DFT results

According to r2SCAN+rVV10 with HSE06 band edges, a Ga substitutional on Mo in 2H-molybdenum disulfide (remark: further charges may be stable) has a zero-phonon line (ZPL) for electron capture at q = 0 of 1.14 eV, a Franck–Condon relaxation energy on electron trapping by the 0 charge state of 0.05 eV, a free-to-bound emission peak (radiative electron capture, initial q = 0) of 1.09 eV and a FWHM at room temperature of the luminescence from electron capture by a centre of charge 0 of 0.12 eV. According to r2SCAN with HSE06 band edges, a Zr monovacancy in Pb$_3$ZrTi$_2$O$_9$ [Pmm2, #25] (remark: further charges may be stable) has a zero-phonon line (ZPL) for electron capture at q = 0 of 2.62 eV, a Franck–Condon relaxation energy on electron trapping by the 0 charge state of 0.94 eV, a mean phonon energy of the q → q − 1 electron-capture transition with q = 0 of 116 meV, a classical activation energy for non-radiative electron capture by a centre of charge 0 of 0.74 eV, a free-to-bound emission peak (radiative electron capture, initial q = 0) of 1.68 eV and a FWHM at room temperature of the luminescence from electron capture by a centre of charge 0 of 0.79 eV.